Computed values

crystal & space group & system & functional & remark & result & measured \\
\hline
Co₂CuS₄ & Fd-3m, no. 227 & - & GGA-PBEsol & - & lattice constant a 9.328 Å; density 5.069 g/cm³; mean distance to the nearest neighbour 2.221 Å; shortest distance from Co to its first shell of neighbours 2.220 Å; longest distance from Co to its first shell of neighbours 2.220 Å & a = 9.482 Å (spinel), density = 4.84 g/cm³ (carrollite) \\
BiPb₂ScO₆ & Amm2, no. 38 & - & LAK & doubtful: so small a gap may close between the k-points & calculated band gap 0.06 eV & - \\
SnZrPb₂O₆ & R3m, no. 160 & ε_biax = +1.6% in the (0001) plane, all other strains zero & DFT-LDA & - & hole mass (harmonic mean over directions) 0.919 m_e; mean in-plane stress, positive in tension 5.417 GPa & - \\
CoNiSn4 & P4/mmm & - & GGA-PBEsol & - & lowest optical phonon at the zone centre (negative if imaginary) 74.92 cm⁻¹ & - \\